Calculated properties

When In<sub>2</sub>Te (P-3m1, no. 164) is calculated with r2SCAN, the E<sub>form</sub> is -0.3 eV/atom. In the lab, In2Te (phase not stated) shows a formation enthalpy of -19 kcal/mol (298 K).

When NbNiGe (P6<sub>3</sub>mc, no. 186) is calculated with PET-OMat-S (machine-learned potential), the shear modulus (VRH average) is 77.82 GPa, the VRH Young's modulus is 202.1 GPa, the C<sub>11</sub> is 278.7 GPa, the C<sub>12</sub> is 125.9 GPa, the C<sub>13</sub> is 118.7 GPa and the C<sub>33</sub> is 226.3 GPa.

We ran MACE-MPA-0 (machine-learned potential) on MoAu<sub>6</sub>Zn (P4/mmm, no. 123) and found that its bulk modulus B<sub>0</sub> is 130 GPa.

When Fr2ZnF4 (I4/mmm) is calculated with r2SCAN, the calculated lowest direct band-gap energy E<sub>dir</sub> is 5.939 eV.

When PdInSn (P4<sub>2</sub>/mmc, no. 131) is calculated with LDA, the average DOS within approximately ±0.2 eV of the Fermi level is 0.342 states/eV per atom.

When BaNbNiAs2 (I-4m2) is calculated with HSE06, the average DOS within approximately ±0.2 eV of the Fermi level is 0.543 states/eV per atom.

When Mg<sub>2</sub>ZnBN<sub>3</sub> (P6<sub>3</sub>/mmc, no. 194) is calculated with PBEsol, the electron band mass is 0.22 m₀.

When Pb<sub>5</sub>Se<sub>4</sub>Te (R-3m, no. 166) (ε<sub>biax</sub> = +1% in the (0001) plane) is calculated with HSE06, the calculated lowest direct band-gap energy E<sub>dir</sub> is 0.884 eV, the E<sub>strained</sub> − E<sub>unstrained</sub> is 1.384 meV/atom and the average in-plane stress (tensile positive) is 0.719 GPa.